According to PBEsol, In2AlP3 (I-4m2) has a polycrystalline shear modulus in the Voigt-Reuss-Hill approximation of 35.90 GPa, an isotropic Young's modulus in the Voigt–Reuss–Hill (VRH) scheme of 92.55 GPa, an elastic stiffness c11 of 129.9 GPa, an elastic stiffness c12 of 33.77 GPa and an elastic stiffness c13 of 57.29 GPa.